First-principles data

Si-terminated tetragonal MoSi2(112) with one Mo atom 5.0 Å below the surface replaced by Ti by rev-vdW-DF2 -> h_Ti above the clean-surface top atomic plane -5.04 Å, shift of Ti from its lattice site 0.01 Å, Ti–Si NN distance 2.57 Å, q_Bader(Ti) 1.06 e, maximum atomic displacement d_max in the host 0.04 Å
decomposition of surface-bound CH2OH to surface-bound HCHO and hydrogen adatom on Rh(111) by r2SCAN+rVV10//rev-vdW-DF2 (remark: not checked against measurements; the slab's lower magnetic state isn't used) -> ΔE of reaction with adsorbates at infinite separation -0.29 eV
the gas-phase dissociative electron attachment e⁻ + GaF2(OH) → GaF2⁻ + OH by PBE0-D3(BJ)//ωB97X-D3(BJ) (remark: not checked against measurements) -> thermochemical threshold at 0 K 1.27 eV
a polycrystalline fcc Al interconnect line with a 2 nm nonconducting liner, trench twice as deep as wide, 295 K, diffuse walls, grains as long as the conductor is wide by LAK + a Boltzmann-Landauer line model (remark: not checked against measurements; some of the line model's inputs missed their lab checks) -> R/L at 10 nm trench width 1350 Ω/μm, R/L at 15 nm trench width 297 Ω/μm, R/L at 20 nm trench width 115 Ω/μm, R/L at 50 nm trench width 8.51 Ω/μm
e + VF5 → F + VF4+ + 2e (dissociative ionization, gas phase) by B2GP-PLYP-D3(BJ)//ωB97X-D3(BJ) (remark: not checked against measurements) -> thermochemical threshold at 0 K 13.04 eV
reaction Si(OSiH3)2(OH)-OSiH3 + HF + CH3COOH (aq, Si-O cleavage, SiO2 cluster model), extra explicit H2O: 3, etchant: 1 mol/L, preassociated, mechanism: associative, path: alternative to lowest found by ωB97M-V/C-PCM//B3LYP-D4 (remark: this method missed its lab check) -> Gibbs free energy barrier at 25 °C (largest rise from the reactants or any preceding minimum) 59.7 kJ mol⁻¹
amorphous Al2O3 on amorphous In3GaZn2O8, In atom (bonded to 6 O at 2.07 to 2.46 Å; 3.1 Å from the defect's centre; 1.4 Å into the amorphous In3GaZn2O8 from the interface) at interstitial H (charge +1; 1.2 Å into the amorphous Al2O3 from the interface) in a stack by r2SCAN ΔSCF on HSE06 geometries (remark: atoms' shifts narrowly missed their lab check; one small model of the interface; includes a wider rearrangement of the stack) -> In 3d CLS vs. mean BE inside defect-free a-In3GaZn2O8 0.64 eV
B2 RhZn by rev-vdW-DF2 (remark: not checked against measurements) -> heat of formation -0.37 eV/atom
clean (110) surface of InP, reaction Te (adatom) + P (top layer) → Te (top layer) + P (adatom) (an adatom's exchange into the top layer), in-plane supercell area 1.47 nm² by rev-vdW-DF2//r2SCAN+rVV10 (remark: not checked against measurements; a lower path may exist) -> forward activation energy 1.46 eV, reverse barrier 0.90 eV
the gas-phase dissociation SnF2Cl → SnFCl + F by B2GP-PLYP-D3(BJ)//ωB97X-D3(BJ) (remark: not checked against measurements) -> bond dissociation energy at 0 K 2.65 eV
surface-bound O atom on the Si-terminated TaSi2(10-12) slab, 1.0 O atoms per nm², energetically preferred site by RPBE on rescaled rev-vdW-DF2 geometries (remark: the same calculation in rev-vdW-DF2 missed its lab check on pure metals) -> E_ads(O) vs. H2O(g) − H2(g) (exothermic if < 0) -1.08 eV
an isolated pair of neutral Al and In atoms, lowest electronic state found, head-on collision, by centre-of-mass energy by scalar-relativistic r2SCAN (remark: not checked against measurements) -> minimum approach distance at an energy of 1 eV 1.964 Å, minimum approach distance at an energy of 3 eV 1.826 Å, minimum approach distance at an energy of 10 eV 1.578 Å, minimum approach distance at an energy of 30 eV 1.299 Å, minimum approach distance at an energy of 100 eV 1.014 Å, minimum approach distance at an energy of 300 eV 0.780 Å